First-principles data

Crystal & Space group & System & Functional & Result & measured \\
\hline
wurtzite cadmium selenide (10$\bar{1}$0) & - & 15.2 Å thick film & PBE+D3(BJ) & electron affinity 4.6 eV & CdSe (hexagonal, P63mc): electron affinity = 4.95 eV \\
lutetium nickel borocarbide & I4/mmm & neutral B vacancy, 30-atom supercell, referenced to the pure elements & PET-MAD-S 1.6 (machine-learned potential) & defect formation enthalpy ΔH$_f$ 2.3 eV & - \\
AlCu & P4/mmm & neutral Cu vacancy, +1.5% biaxial strain in the (001) plane, 32-atom supercell & PBE & D(E) averaged from about 0.4 eV below to about 0.4 eV above E$_F$ 0.300 states/eV per atom & - \\
WMoSe$_3$Te & P3m1 & neutral Se vacancy (site 1 of 3), 24-atom supercell, referenced to the pure elements & rev-vdW-DF2 & defect formation enthalpy ΔH$_f$ 3.3 eV & - \\
R8 silicon & R$\bar{3}$ & neutral C interstitial, 32-atom supercell, referenced to the pure elements & PBE & defect formation enthalpy ΔH$_f$ 2.3 eV & - \\
Ta$_2$NbSi$_6$ & C222 & substitutional Hf on the Nb site, substitution level 1/4 & r²SCAN & D(E) averaged from about 0.4 eV below to about 0.4 eV above E$_F$ 0.281 states/eV per atom & - \\
FeCo3 & P4/mmm & (110) surface, 3.5 Å film & PBE & surface energy 2.4 J/m² & - \\
Ti$_2$N$_2$O (010) & Cmc2$_1$ & 12.0 Å thick film & LDA & electron affinity 2.9 eV & - \\